Simulation summary

## AgNbO3 (space group Pmc21)
MS2 results
net moment: 0.00 μB per atom

## Ta6InS8 (space group #147)
r2SCAN meta-GGA results
net moment: 0.00 μB per atom

## GaAlF6 (space group C2/m)
r2SCAN meta-GGA results
net moment: 0.00 μB per atom

## Ti2CrMn2O8 (space group #1)
r²SCAN+U results
remark: the magnetic order is undecided
net moment: 0.23 μB per atom

## MAX-phase GaMo2C
DFT (PBEsol) results
net moment: 0.00 μB per atom

## V3(O2)F13 (space group P21/m)
r²SCAN+U+rVV10 results
net moment: 0.00 μB per atom

## TaTiCrO6 (space group #149)
r2SCAN meta-GGA results
net moment: 0.00 μB per atom

## BiDy3Cs4Se2S6 (space group #166)
r2SCAN meta-GGA results
remark: 4f moments left out
net moment: 0.00 μB per atom

## GaTlO2 (space group #155)
r²SCAN+rVV10 results
net moment: 0.00 μB per atom

## Cs3Ge (space group #5)
r2SCAN meta-GGA results
net moment: 0.00 μB per atom

## Mo3CsTe3 (space group #176)
r2SCAN meta-GGA results
net moment: 0.00 μB per atom

## Mg3Rb2Te4 (space group #21)
r²SCAN+rVV10 results
net moment: 0.00 μB per atom

## Ga2KF6 (space group #225)
r2SCAN meta-GGA results
net moment: 0.00 μB per atom

## Be5H2Se4 (space group #82)
r2SCAN meta-GGA results
net moment: 0.00 μB per atom

## Sc3RuC4 (space group Immm)
r2SCAN meta-GGA results
net moment: 0.00 μB per atom

## corundum Ir2O3
r2SCAN meta-GGA results
net moment: 0.00 μB per atom

## Be2ZnO3 (space group #36)
r2SCAN meta-GGA results
net moment: 0.00 μB per atom

## Ba4Zn4Sn18Ge (space group I-43m)
r2SCAN meta-GGA results
net moment: 0.00 μB per atom

## WLi2SiN4 (space group #82)
r2SCAN meta-GGA results
net moment: 0.00 μB per atom

## W2Se7 (space group #143)
HSE06+D3 results
net moment: 0.00 μB per atom

## Ga2AgSi2As5 (space group #5)
r2SCAN meta-GGA results
net moment: 0.00 μB per atom

## NbTaTi2Dy2Ca2O8N4 (space group #1)
r2SCAN meta-GGA results
remark: 4f moments left out
net moment: 0.00 μB per atom

## ordered CdTe0.875Se0.125 (space group #216)
r²SCAN+rVV10 results
net moment: 0.00 μB per atom

## Cr2ZnN3 (space group #71)
r2SCAN meta-GGA results
net moment: 0.00 μB per atom